{"compound": "AlB5N6", "space_group": "P-62m", "method": "PBE+D3(BJ)", "hole eff. mass (directional harmonic avg.) [m0]": 0.925}
{"compound": "trigonal Mg2PI", "space_group": "P3m1, #156", "method": "HSE06", "theoretical minimum direct band gap [eV]": 2.901}
{"compound": "cubic AuZnGa", "space_group": "F-43m, #216", "method": "MACE-MPA-0 (machine-learned potential)", "longitudinal wave velocity of the polycrystalline aggregate [km s⁻¹]": 2.907, "transverse sound velocity v_t of the polycrystalline aggregate [km s⁻¹]": 0.878, "θ_D^el [K]": 111.1}
{"compound": "tetragonal Fe4CoPtNi2", "space_group": "P4/mmm, #123", "method": "EAM (force field)", "polycrystalline shear modulus in the Voigt-Reuss-Hill approximation [GPa]": 44.98, "polycrystalline Young's modulus (Hill) [GPa]": 123.1, "elastic stiffness coefficient c11 [GPa]": 173.8, "elastic stiffness coefficient c12 [GPa]": 149.2, "elastic stiffness coefficient c13 [GPa]": 146.5, "elastic stiffness coefficient c33 [GPa]": 173.9}
{"compound": "cubic Mg2AlTaO6", "space_group": "Fm-3m, #225", "method": "PBE0@PBE", "theoretical E_gap [eV]": 3.88}
{"compound": "tetragonal Pd2MnO4", "space_group": "I41/amd, #141", "method": "r2SCAN", "total magnetic moment per atom [μ_B/atom]": 0.43}
{"compound": "HfS2", "system": "sheet", "method": "PBE", "EA [eV]": 5.09}
{"compound": "orthorhombic InAl3P2As2", "space_group": "Pmm2, #25", "system": "uniaxial strain ∥ [100]: -0.8%", "method": "GLLB-SC", "hole eff. mass (directional harmonic avg.) [m0]": 0.315}
{"compound": "cubic PbTiO3", "space_group": "Pm-3m, #221", "method": "PBE", "theoretical E_gap [eV]": 1.64}
{"compound": "monoclinic Sn3Si3N8", "space_group": "Pm, #6", "system": "+2.4% (010) biaxial strain, out-of-plane dimension fixed", "method": "HSE06@PBE", "theoretical minimum direct band gap [eV]": 2.442}
{"compound": "Cu2TiSnO6", "space_group": "R3", "method": "MACE-MPA-0 (machine-learned potential)", "elastic stiffness coefficient c11 [GPa]": 221.3, "elastic stiffness coefficient c12 [GPa]": 166.0, "elastic stiffness coefficient c13 [GPa]": 96.57, "elastic stiffness coefficient c33 [GPa]": 207.7, "elastic stiffness coefficient c44 [GPa]": -13.31}
{"compound": "InGaAlP3", "space_group": "P3m1", "system": "-2% biaxial strain in the (0001) plane", "method": "GFN1-xTB (tight binding)", "strain energy [meV atom⁻¹]": 8.582, "mean biaxial stress (tension positive) [GPa]": -3.029}